First-principles data

formula	symmetry	system	functional	remark	result
a-InGaZnO₄ at a low density of 4.75 g/cm³	-	O atom (bonded to 1 Ga and 3 Zn; to 1 In and 2 Zn without the defect; 3.80 Å from the defect) at interstitial H (charge -1; as a hydroxyl; nearest metals Zn at 2.4 Å, In at 2.7 Å, Ga at 3.0 Å, Zn at 3.4 Å and Zn at 4.0 Å)	LAK on r2SCAN geometries	such values missed their lab check; a learned potential made the glass; metals trap two of the electrons, and in HSE06 such forms are almost never as stable as charge +1; includes a lasting rearrangement of the glass	¹⁷O quadrupole coupling C_Q (eQV_zz/h) 3.59 MHz
HCOOH(ads) → CHOH(ads) + O(ads) on Mo(110) at a F precoverage of 10.7 nm⁻²	-	slab area 1.12 × 10⁻¹⁴ cm² per cell	harmonic transition-state theory on optB88-vdW//rev-vdW-DF2	the same calculation in rev-vdW-DF2 missed its lab check on clean surfaces' barriers; the layer rearranges into a higher form than its reference, and a lower one may exist; the layer has a lower arrangement that the search missed; the barrier may be far too high, as the top wasn't joined to the reactant; no saddle, as the path falls straight to the products	log10 k_fwd (s⁻¹) at 200 °C 8.3; log10 k_fwd (s⁻¹) at 300 °C 9.1; log10 k_fwd (s⁻¹) at 400 °C 9.7; log₁₀(k_−1/s⁻¹), reverse step, per site with θ = 1 for each reacting adsorbate, T = 300 °C -0.8
Cu monomer on Ru(0001) with a quarter of the first-layer atoms replaced by Si	-	-	RPBE	not checked against measurements; the added element's arrangement is assumed	activation energy for adatom hopping along the easiest direction 0.153 eV
isolated neutral F–Sn diatomic system	-	lowest-energy state found, with respect to the isolated atoms	scalar-relativistic CCSD(T)	not checked against measurements	pair potential V(r) at r = 0.5 Å 902.9 eV; pair potential V(r) at r = 0.6 Å 506.5 eV; pair potential V(r) at r = 0.7 Å 299.3 eV; pair potential V(r) at r = 0.8 Å 185.1 eV; pair potential V(r) at r = 0.9 Å 117.8 eV; pair potential V(r) at r = 1 Å 73.87 eV
gaseous Mn(CO)2	-	name: dicarbonylmanganese	B2GP-PLYP-D3(BJ)//ωB97X-D3(BJ)	not checked against measurements; spin-contaminated; a ground state's spin is unsure	adiabatic electron affinity (AEA) 0.27 eV
adsorbed F atom on the Pd(100) surface	-	fluorine coverage of 1.6 nm⁻², most stable position	rev-vdW-DF2	-	height of F relative to the top atomic plane of the clean surface 1.59 angstrom; nearest F–Pd separation 2.12 angstrom; Bader charge of the fluorine atom -0.59 e
the gas-phase dissociative electron attachment e⁻ + InH3(OMe2) → InH2(OMe2)⁻ (as loosely held pieces) + H	-	-	B2GP-PLYP-D3(BJ)//ωB97X-D3(BJ)	not checked against measurements	thermochemical threshold at 0 K 2.01 eV
gas-phase dissociation HfMeCl⁺ → HfMe + Cl⁺	-	-	ωB97M-V//ωB97X-D3(BJ)	not checked against measurements	energy change on dissociation at 0 K 11.17 eV
gas-phase RhCl(NH₂) fragmentation yielding RhCl and NH₂	-	-	B2GP-PLYP-D3(BJ)//ωB97X-D3(BJ)	not checked against measurements; a ground state's spin is unsure	BDE at 0 K 2.45 eV
Gd,Sc-codoped polar orthorhombic (Pca2_1) Hf₀.₅Zr₀.₅O₂ with Gd on 6.25% and Sc on 6.25% of the cation sites and compensating vacancies on 3.12% of the O sites	-	fully relaxed (zero stress), one Hf₁₄Zr₁₄Gd₂Sc₂O₆₂ SQS realization, single ferroelectric domain, Voigt axes 1 ∥ long lattice vector and 3 ∥ P counted from fluorite	hybrid DFT (HSE06)	not checked against measurements; the polar phase is strongly distorted; functionals disagree widely	piezoelectric coefficient d33 0.1 pm/V; clamped-film piezoelectric coefficient d33,f along c -0.13 pm/V
a-In-Zn-O (cation ratio In:Zn = 2:1)	-	In atom (bonded to 6 O; 2.57 Å from the defect) at interstitial H (charge -1; as a hydroxyl; nearest metals Zn at 2.2 Å, In at 2.6 Å, Zn at 2.9 Å, In at 3.1 Å and In at 3.1 Å)	HSE06 on r2SCAN geometries	such values missed their lab check, which had only other elements; a learned potential made the glass; the structure isn't a minimum in HSE06; it may ionize in a larger cell; metals trap two of the electrons, and in HSE06 such forms are almost never as stable as charge +1; includes a lasting rearrangement of the glass; the sign means little, as η is near 1	C_Q (e²qQ/h) of ¹¹⁵In -161 MHz
Si–N bond-breaking reaction of Si(NHSiH₃)₃-NH₂ (a cluster representing silicon nitride) with F⁻ and NH₄⁺ in water	-	associative reaction path, 1 M etchant as a preformed complex, 3 added explicit waters	r2SCAN-D4/SMD//B3LYP-D4	this method missed its lab check; ωB97M-V's Si-N barriers are far below those from measured etch rates	Gibbs free energy barrier at 25 °C (largest rise from the reactants or any preceding minimum) 45.6 kJ mol⁻¹; log10 of the Eyring rate constant per bond (s⁻¹) at 25 °C and 1 M preassociated etchant 4.8
gas-phase dissociative ionization e⁻ + GaMe → Ga + CH3⁺ + 2 e⁻	-	-	ωB97M-V//ωB97X-D3(BJ)	not checked against measurements	thermochemical threshold at 0 K 12.41 eV
monoclinic ZrO₂	P2₁/c, no. 14	N interstitial, charge state +3	DFT (r2SCAN)	such values missed their lab check	initial-state ΔBE(O 1s) vs. defect-free crystal (single atom at r = 4.4 Å from defect center) 0.86 eV
wurtzite ZnO	-	Zn-site Ni, charge +1, spin 3/2, about C3v symmetry, nucleus: Zn with 4 O at 1.95 to 2.03 Å, 3.25 Å from the atom with the most spin, mean of 6 alike	r2SCAN on HSE06 geometries	the isotropic part lacks core polarization	isotropic hyperfine coupling constant of ⁶⁷Zn -1.28 MHz; ⁶⁷Zn dipolar hyperfine coupling T (A∥ = a_iso + 2T) 0.32 MHz
TaN	P6̄m2, no. 187	F bound to the Ta vacancy, relative to the vacancy-free host, F adjacent to 2 Ta and 4 N, HF as F source and H₂ as by-product, pure Ta as reservoir for the removed Ta	r2SCAN+rVV10 on rescaled r2SCAN geometries	not checked against measurements	energy of solution ΔE_sol (ZPE not included) 4.00 eV; dissolution energy with r2SCAN zero-point correction 3.98 eV
gaseous LaCl3(py)	-	py: pyridine	PBE0-D3(BJ)	-	electric dipole moment 7.38 D; highest occupied molecular orbital eigenvalue, ε_HOMO -8.25 eV; calculated HOMO-LUMO separation 5.78 eV; ZPVE 245.1 kJ mol⁻¹; S°_298 486 J/(mol K); calculated harmonic wavenumber of the strongest IR absorption band 307 cm⁻¹
AuAl₂	Fm3̄m, no. 225	N interstitial, alternative low-energy configuration, N coordinated to 3 Al and 1 Au, 1.51 Å from the closest Al site of the defect-free lattice	DFT (r2SCAN)	-	net Bader charge of nitrogen -2.04 e; N Bader volume 15.4 Å³
isolated neutral Ti–Tl diatomic system	-	for the lowest-energy unrestricted determinant found	scalar-relativistic r2SCAN	-	expectation value of the total spin-squared operator S² at r = 2.2 Å 8.76; expectation value of the total spin-squared operator S² at r = 2.4 Å 8.76
parallel bilayer of WSi2N4 on MoSi2N4 in AbBcBbA BcCaCcB stacking	-	site letters run upward, cations lowercase and anions uppercase, layers constrained to equal in-plane lattice constants	optB86b-vdW	not checked against measurements; sensitive to the choice of valence shells	interlayer gap Δz between the interfacial atomic planes 2.988 angstrom
HfO2/SiO2 on Si0.5Ge0.5(001) strained to Si	-	model's 13 Si atoms bonded to four O in the amorphous SiO2 on the channel's lower face in a stack	PBEsol on HSE06 geometries	atoms' shifts narrowly missed their lab check; one small model of the interface; the alloy is an ordered stand-in; the frozen core made Si's shifts 12% too large in test molecules; includes this model's interface dipole	average initial-state binding-energy shift ΔE_B of the Si 2p level from its mean in the interior of the Si₀.₅Ge₀.₅ 1.42 eV; lowest initial-state shift ΔE_B of the Si 2p level relative to its mean in the interior of the Si₀.₅Ge₀.₅ 0.60 eV; maximum silicon 2p binding-energy shift neglecting final-state relaxation, relative to the Si₀.₅Ge₀.₅-interior mean 2.19 eV
amorphous Si3N4 with 4.3 NH2 and 4.3 NH per nm²	-	reaction [C2F3O2]* + HfCp(NMe2)3 → NMe2* + [C2F3O2]Hf(C5H5)(NMe2)2 (HfCp(NMe2)3 = (cyclopentadienyl)tris(dimethylamido)hafnium) at a full inhibitor layer of CF3COOH (bound by CF3COOH + NH2* → C2O2F3* + NH3; 3.4 per nm²), less one molecule per cell,, 1.16 nm² cell, gas at 10 Pa	transition-state theory on rev-vdW-DF2//r2SCAN+rVV10	not checked against measurements; a higher saddle may lie on the way; an unconfirmed saddle; its edge-sharing tetrahedra may be unusually reactive; one patch of a glass that a learned potential made; the slab has a lower form; with estimated vibrations	log₁₀ of the net reaction rate per surface site (s⁻¹) at 150 °C, side reactions ignored -37.7; log₁₀ of the net reaction rate per surface site (s⁻¹) at 250 °C, side reactions ignored -31.8; log₁₀ of the net reaction rate per surface site (s⁻¹) at 350 °C, side reactions ignored -27.7
F_i at the t-MoSi₂(110)/3C-SiC(111) CSL interface (Si-terminated SiC)	-	areal solute density 1/0.71 nm⁻², commensurate 4:9 surface cells, θ = 0.1°, ε(SiC) = -2%, -2.3%	RPBE	the same calculation in r2SCAN missed its lab check; an idealized interface, with no sites tried inside the SiC; includes a transfer of charge that parted faces wouldn't have	change in Griffith work of interfacial separation per solute atom (Rice-Wang, negative if embrittling), solute on the SiC fracture surface -3.65 eV
the gas-phase dissociative ionization e⁻ + InHMe → InMe⁺ + H + 2 e⁻	-	-	PBE0-D3(BJ)//ωB97X-D3(BJ)	not checked against measurements	thermochemical threshold at 0 K 8.67 eV